## As2SrZn2, (100) film, roughly 8 angstroms thick, using the ordered phase's crystallographic axes
PBEsol results
E_vac − E_VBM: 3.74 eV

## orthorhombic AuKO2 in No. 63, (100) face, t_film = 6.5 Å
r2SCAN+D4 results
E_vac − E_VBM: 3.95 eV

## Ga6In2SSe7, sheet
PBEsol results
E_vac − E_VBM: 5.80 eV

## tetragonal Cl2Fr4O in No. 139, (100) face, t_film = 14.5 Å
r2SCAN+D4 results
E_vac − E_VBM: 2.04 eV

## monoclinic AuLiS2 in No. 12, (100) face, t_film = 16.8 Å
SCAN results
E_vac − E_VBM: 6.21 eV

## hexagonal Br3NiRb in No. 194, (10-10) face, t_film = 18.8 Å
r2SCAN+rVV10 results
remark: not the ground state
E_vac − E_VBM: 5.37 eV

## rhombohedral La2O3 in No. 167, (0001) face, t_film = 7.7 Å
PBEsol+D3(BJ) results
E_vac − E_VBM: 3.23 eV

## ClSbSe, substitutional I on the Cl site in a sheet, substituted fraction x = 1/12
HISS+SOC results
remark: doubtful
E_vac − E_VBM: 6.41 eV

## monoclinic F6Mn2Sr in No. 12, (010) face, t_film = 4.1 Å
PBEsol results
remark: not the ground state
E_vac − E_VBM: 4.77 eV

## orthorhombic S3Sr in No. 41, (010) face, t_film = 12.1 Å
PBEsol results
E_vac − E_VBM: 4.88 eV

## rhombohedral InScSe2 in No. 166, (11-20) face, t_film = 3.9 Å
r2SCAN results
E_vac − E_VBM: 5.65 eV

## Cd2ZnWO6 in P21/c, (010) surface, 11.0 Å film
HSE12 results
E_vac − E_VBM: 7.96 eV

## orthorhombic Al3As5BGa in No. 44, (100) face, t_film = 7.7 Å
HSE06 results
E_vac − E_VBM: 5.41 eV

## cubic ordered Rb0.5K0.5Cl in No. 225, (110) face, t_film = 10.8 Å
OFR2 results
E_vac − E_VBM: 5.41 eV

## Gd2OS2 in P21/c, (010) surface, 10.4 Å film
PBEsol results
E_vac − E_VBM: 5.61 eV

## orthorhombic InS3Sc in No. 36, sheet, 2L
TM results
E_vac − E_VBM: 6.50 eV